Computed values

Compound & System & Functional & Remark & Result \\
\hline
hcp-Ru STGB (11-23)[1-100] with Nb solute & 0.83 nm² per solute atom & GGA-PBEsol & only its sign in r2SCAN was checked against measurements & Rice-Wang embrittlement energy per solute atom, signed negative for embrittlers and positive for cohesion enhancers, solute not redistributed after cleavage 0.20 eV \\
P substituting for Al at the Σ5 (210)[001] symmetric tilt grain boundary in CsCl-type NiAl & one solute atom per 0.73 nm² & r²SCAN & not checked against measurements; the host has moments that may be an artifact & change in ideal work of separation per segregant atom, Rice-Wang thermodynamic model, segregant at its most favourable site on either fracture surface (negative if embrittling) -1.01 eV; solute-induced change in work of separation, with the solute at its most stable site on either fracture surface -0.22 J/m2; free-surface segregation energy ΔE_seg^FS in NiAl, relative to the solute on a substitutional bulk site, for the most stable site on either fracture surface (negative = segregation favored) -2.07 eV \\
W-for-Si substitution at the Σ5 (310)[001] STGB of fluorite CoSi2 & 0.89 nm² per solute atom & r²SCAN & not checked against measurements; the fracture surfaces are metastable; the host has moments that may be an artifact & change in ideal work of separation per segregant atom, Rice-Wang thermodynamic model, segregant at its most favourable site on either fracture surface (negative if embrittling) -1.08 eV; solute-induced change in work of separation, with the solute at its most stable site on either fracture surface -0.19 J/m2; free-surface segregation energy ΔE_seg^FS in CoSi2, relative to the solute on a substitutional bulk site, for the most stable site on either fracture surface (negative = segregation favored) -1.73 eV \\
Cl at the coincidence-site interface formed by joining Cu(111) to Mo(110) & one solute per 1.11 nm² of interface, lattice-matched at 10:8 surface cells with a 5.3° twist, mismatch strain of 0.3% and -1.7% taken up by Mo & RPBE & the same calculation in r2SCAN missed its lab check; an idealized interface, with no sites tried inside the Mo; the conductor would break within itself first & Rice-Wang change in work of separation per solute atom, solute on the Cu fracture surface (negative if embrittling) -2.92 eV \\
Cu-for-Si substitution at the Σ5 (310)[001] STGB of fluorite NiSi2 & 0.92 nm² per solute atom & GGA-PBEsol & not checked against measurements; may depend strongly on the coverage; the fracture surfaces are metastable; the cut leaves faces that lie above the crystal's plain ones & Rice-Wang embrittlement energy per solute atom, signed negative for embrittlers and positive for cohesion enhancers, solute not redistributed after cleavage 0.64 eV \\
O at the coincidence interface between Mo(110) and bilayer graphene & one solute atom per 1.12 nm², matched at 16:22 surface cells, rotated by 6.2°, graphene strained by -0.1% and -2.6% & RPBE+D4 & the same calculation in r2SCAN missed its lab check; an idealized interface, with no sites tried inside the graphene; its dispersion energy is unsure; its electronic state is unsure & Rice-Wang change in work of separation per solute atom, solute on the Mo fracture surface (negative if embrittling) -0.80 eV \\
W at the Rh(111)/TaN(0001) coincidence interface with Ta-terminated WC-type TaN & 1 solute per 1.00 nm², 16:13 surface unit cell match, twist angle 13.9°, TaN strain 1.5% and 1.5% & GGA-PBEsol & the same calculation in r2SCAN missed its lab check; an idealized interface, with no sites tried inside the TaN; the conductor would break within itself first & Rice-Wang ΔW_sep per solute, solute retained on the cleaved TaN surface (< 0 embrittling) 2.83 eV \\
Mo_Al at the (211) twin boundary in θ-CuAl2 & 0.74 nm² per solute atom & r²SCAN & not checked against measurements & Rice-Wang embrittlement energy per solute atom, signed negative for embrittlers and positive for cohesion enhancers, solute not redistributed after cleavage 1.78 eV; segregation-induced change in ideal work of fracture per unit area, solute staying at its as-cleaved site 0.39 J/m2; free surface segregation energy E_seg (bulk CuAl2 substitutional reference, solute not moved from its as-cleaved site, exothermic negative) 0.90 eV \\
Si at the Σ19 (331)[1-10] symmetric tilt grain boundary in fcc Al & one solute atom per 0.87 nm² & RPBE & only its sign in r2SCAN was checked against measurements & Rice-Wang embrittlement energy per solute atom, signed negative for embrittlers and positive for cohesion enhancers, solute not redistributed after cleavage 0.02 eV \\
W at the coincidence boundary between Ir (111) and hexagonal wurtzite AlN (000-1) terminated by N & 1 solute per 0.77 nm², 4:3 surface unit cell match, twist angle 30°, AlN strain 1% and 1% & r²SCAN & this method missed its lab check; an idealized interface, with no sites tried inside the AlN; the fracture surfaces are metastable & Rice-Wang change in work of separation per solute atom, solute on the Ir fracture surface (negative if embrittling) -0.11 eV; areal change in interface separation energy caused by the solute, solute left on the Ir surface -0.02 J/m2 \\
titanium substituting for nickel at the coincidence interface of NiAl(110) with two graphene layers & one solute atom per 1.04 nm², matched at 9:20 surface cells, rotated by 30°, graphene strained by 0.8% and -1.2% & rev-vdW-DF2 & the same calculation in r2SCAN missed its lab check; an idealized interface, with no sites tried inside the graphene & Rice-Wang ΔW_sep per solute, solute retained on the cleaved NiAl surface (< 0 embrittling) 0.55 eV \\
Cr at the coincidence interface of Ru(0001) with O-terminated α-quartz SiO2(0001) & one solute atom per 0.82 nm², matched at 13:4 surface cells, rotated by 13.9°, SiO2 strained by -0.9% and -0.9% & r²SCAN & this method missed its lab check; an idealized interface, with no sites tried inside the SiO2; the fracture surfaces are metastable; the bare oxygen-rich face may have a lower form & Rice-Wang change in work of separation per solute atom, solute on the Ru fracture surface (negative if embrittling) 1.80 eV; areal change in interface separation energy caused by the solute, solute left on the Ru surface 0.35 J/m2 \\
Cu at the coincidence boundary between Mo (110) and hexagonal wurtzite AlN (000-1) terminated by N & 1 solute per 0.84 nm², 6:5 surface unit cell match, twist angle 19.5°, AlN strain 1.4% and -0.6% & r²SCAN & this method missed its lab check; an idealized interface, with no sites tried inside the AlN & Rice-Wang change in work of separation per solute atom, solute on the Mo fracture surface (negative if embrittling) 0.04 eV; areal change in interface separation energy caused by the solute, solute left on the Mo surface 0.01 J/m2 \\
Ti_Hf at the (110) twin boundary in monoclinic HfO2 & charge state 0, one solute atom per 1.15 nm² & r²SCAN & not checked against measurements; the cut leaves faces that lie above the crystal's plain ones & change in ideal work of separation per segregant atom, Rice-Wang thermodynamic model, segregant at its most favourable site on either fracture surface (negative if embrittling) -0.47 eV; solute-induced change in work of separation, with the solute at its most stable site on either fracture surface -0.07 J/m2; free-surface segregation energy ΔE_seg^FS in HfO2, relative to the solute on a substitutional bulk site, for the most stable site on either fracture surface (negative = segregation favored) -0.83 eV \\
Mo_Al at the Σ5 (310)[001] STGB of CsCl-type IrAl & 0.85 nm² per solute atom & r²SCAN & not checked against measurements & change in ideal work of separation per segregant atom, Rice-Wang thermodynamic model, segregant at its most favourable site on either fracture surface (negative if embrittling) 0.60 eV; solute-induced change in work of separation, with the solute at its most stable site on either fracture surface 0.11 J/m2; free-surface segregation energy ΔE_seg^FS in IrAl, relative to the solute on a substitutional bulk site, for the most stable site on either fracture surface (negative = segregation favored) -1.24 eV \\
Ru at the coincidence-lattice interface between Ir(111) and Si-terminated 3C-SiC(111) & 1 solute per 0.77 nm², 4:3 surface unit cell match, twist angle 30°, SiC strain 1.9% and 1.9% & GGA-PBEsol & the same calculation in r2SCAN missed its lab check; an idealized interface, with no sites tried inside the SiC; the conductor would break within itself first; includes a transfer of charge that parted faces wouldn't have & Rice-Wang ΔW_sep per solute, solute retained on the cleaved SiC surface (< 0 embrittling) 0.43 eV \\